Calculated properties

MgCd3O4 (P3m1), +0.5% uniaxial strain along [0001] by AM05 -> E(ε) − E(0) 0.081 meV per atom, uniaxial normal stress (compression negative) 0.392 GPa
KYF<sub>4</sub> (potassium yttrium tetrafluoride) (#166), [0001]–[1-100] shear strain: +4.5% by DFT-LDA -> E(ε) − E(0) 2.920 meV per atom, shear stress 1.438 GPa
FeAl (Pm-3m), +2% uniaxial strain along [001], other dimensions held by EAM (force field) -> E(ε) − E(0) 1.445 meV per atom, uniaxial normal stress (compression negative) 1.541 GPa
SnSSe (#8), under biaxial strain of -2.4% in the (100) plane by PBE+D3(BJ) -> E(ε) − E(0) 7.224 meV per atom, mean in-plane stress σ<sub>∥</sub> (positive = tensile) -2.067 GPa
WSeTe, nanosheet, in-plane ε<sub>xx</sub> = ε<sub>yy</sub> = +4.8% by MACE-MPA-0 (machine-learned potential) -> E(ε) − E(0) 67.07 meV per atom, mean in-plane 2D stress (positive = tensile) 6.002 N/m
ScInN<sub>2</sub> (#123), -1% uniaxial deformation along [110] by DFT (PBEsol) -> E(ε) − E(0) 1.067 meV per atom, uniaxial normal stress (compression negative) -2.846 GPa
ScAlN<sub>2</sub> (#12), -1% uniaxial deformation along [001] by PET-OMat-S (machine-learned potential) -> E(ε) − E(0) 1.125 meV per atom, uniaxial normal stress (compression negative) -3.586 GPa
Co3NiSi4 (R3), -3% biaxial strain in the (0001) plane by DFT (PBEsol) (remark: doubtful) -> E(ε) − E(0) 28.03 meV per atom
Zn<sub>4</sub>S<sub>2</sub>SeTe (#156), +3% uniaxial deformation along [0001] by PET-OMat-S (machine-learned potential) -> E(ε) − E(0) 6.137 meV per atom, uniaxial normal stress (compression negative) 2.835 GPa
HfZr3O8 (P-4m2), +0.8% uniaxial strain along [110] by DFT (PBE) -> E(ε) − E(0) 0.841 meV per atom, uniaxial normal stress (compression negative) 3.122 GPa
Pd<sub>2</sub>Ni<sub>2</sub>SiGe<sub>3</sub> (#6), under biaxial strain of +3% in the (001) plane by SevenNet-l3i5 (machine-learned potential) -> E(ε) − E(0) 4.752 meV per atom, mean in-plane stress σ<sub>∥</sub> (positive = tensile) 1.730 GPa
Mg<sub>2</sub>Zn<sub>3</sub>O<sub>5</sub> (#44), under biaxial strain of +3.6% in the (010) plane by rigid-ion Morse (force field) -> E(ε) − E(0) 20.66 meV per atom, mean in-plane stress σ<sub>∥</sub> (positive = tensile) 7.805 GPa
rutile magnesium difluoride, under biaxial strain of +1.5% in the (001) plane by DFT-LDA -> E(ε) − E(0) 2.287 meV per atom, mean in-plane stress σ<sub>∥</sub> (positive = tensile) 2.969 GPa
Sr<sub>2</sub>HfZrN<sub>4</sub> (#12), +1.5% uniaxial deformation along [100] by DFT (PBEsol) -> E(ε) − E(0) 3.055 meV per atom, uniaxial normal stress (compression negative) 4.738 GPa
Ga<sub>5</sub>AlN<sub>6</sub> (#157), under biaxial strain of +0.75% in the (0001) plane by PET-OMat-S+D3(BJ) (machine-learned potential) -> E(ε) − E(0) 1.648 meV per atom, mean in-plane stress σ<sub>∥</sub> (positive = tensile) 3.072 GPa
antifluorite sodium monosulfide (#225), (001)-plane biaxial strain: +1.6%, cell clamped out of plane by PET-OMat-S (machine-learned potential) -> E(ε) − E(0) 2.601 meV per atom, mean in-plane stress σ<sub>∥</sub> (positive = tensile) 0.996 GPa
TiO<sub>2</sub> (titanium(IV) oxide) (#62), under biaxial strain of -4.5% in the (001) plane by Buckingham (force field) (remark: doubtful: it relaxed to a cell whose proportions differ from the given one's by over 8%) -> E(ε) − E(0) 10.08 meV per atom, mean in-plane stress σ<sub>∥</sub> (positive = tensile) -2.137 GPa
β-tritin tetranitride, +0.75% uniaxial deformation along [0001] by DFT (PBE) -> E(ε) − E(0) 0.654 meV per atom, uniaxial normal stress (compression negative) 1.550 GPa
Ag<sub>2</sub>In<sub>2</sub>SeTe<sub>3</sub> (#5), under biaxial strain of -2.4% in the (001) plane by DFT (PBEsol) -> E(ε) − E(0) 6.653 meV per atom, mean in-plane stress σ<sub>∥</sub> (positive = tensile) -1.358 GPa
InGaAsSb (Pmm2), +0.8% biaxial strain in the (100) plane by DFT (PBE) -> E(ε) − E(0) 1.277 meV per atom, mean in-plane stress σ<sub>∥</sub> (positive = tensile) 0.774 GPa
cubic potassium metaniobate, +2.4% strain along the [111] axis, no transverse cell relaxation by DFT (PBEsol) -> E(ε) − E(0) 6.567 meV per atom, uniaxial normal stress (compression negative) 7.238 GPa
Ce<sub>2</sub>MnN<sub>2</sub>Cl<sub>2</sub> (#139), +3% uniaxial deformation along [001] by MACE-MPA-0 (machine-learned potential) -> E(ε) − E(0) 0.171 meV per atom, uniaxial normal stress (compression negative) -0.497 GPa
InBi (indium monobismuthide) (#59), under biaxial strain of -3% in the (001) plane by r2SCAN+D4 (remark: doubtful: it includes the strain energy of another functional's geometry) -> E(ε) − E(0) 18.71 meV per atom
Pb<sub>6</sub>SSe<sub>2</sub>Te<sub>3</sub> (#12), under biaxial strain of +3.6% in the (001) plane by DFT (PBEsol) -> E(ε) − E(0) 15.74 meV per atom, mean in-plane stress σ<sub>∥</sub> (positive = tensile) 2.251 GPa
Pb<sub>3</sub>CdSeTe<sub>3</sub> (#47), -2.4% uniaxial deformation along [010] by GFN1-xTB (tight binding) -> E(ε) − E(0) 13.12 meV per atom, uniaxial normal stress (compression negative) -6.235 GPa
Nb3Sb (Pm-3n), -1% uniaxial strain along [110] by PET-MAD-S 1.6 (machine-learned potential) -> E(ε) − E(0) 1.169 meV per atom, uniaxial normal stress (compression negative) -2.045 GPa
Mg3GaAlO6 (R3m), +1.5% uniaxial strain along [0001], other dimensions held by r2SCAN+rVV10 -> E(ε) − E(0) 2.006 meV per atom, uniaxial normal stress (compression negative) 3.990 GPa
Sr<sub>2</sub>Cl<sub>2</sub>BrI (#160), under biaxial strain of +3.6% in the (0001) plane by DFT (PBEsol) -> E(ε) − E(0) 6.556 meV per atom, mean in-plane stress σ<sub>∥</sub> (positive = tensile) 0.830 GPa
perovskite mercury titanate (#167), +1% uniaxial deformation along [1-100] by PET-MAD-S 1.6 (machine-learned potential) -> E(ε) − E(0) 0.820 meV per atom, uniaxial normal stress (compression negative) 2.304 GPa
Ti<sub>2</sub>VMoN<sub>4</sub> (#8), under biaxial strain of +1.2% in the (010) plane by PET-MAD-S 1.6 (machine-learned potential) -> E(ε) − E(0) 3.433 meV per atom, mean in-plane stress σ<sub>∥</sub> (positive = tensile) 4.843 GPa
cubic Heusler Ni<sub>2</sub>MnGa, +1.5% uniaxial deformation along [111] by SevenNet-0 (machine-learned potential) -> E(ε) − E(0) 1.368 meV per atom, uniaxial normal stress (compression negative) 2.321 GPa
NbSi4C5 (I-4m2), +0.5% uniaxial strain along [001] by SevenNet-0 (machine-learned potential) -> E(ε) − E(0) 0.149 meV per atom, uniaxial normal stress (compression negative) 0.847 GPa